Computed values

Formula; Symmetry; Case; Functional; Shortest P-Cu distance [Å]; Displacement of P off the lattice site [Å]
Cu; Fm-3m; Ta-P pair (Ta on Cu's site and P on Cu's site), 108-site supercell, 3.59 Å apart, on lattice sites 3.57 Å apart, sharing 4 host neighbours; r2SCAN meta-GGA; 2.53; 0.00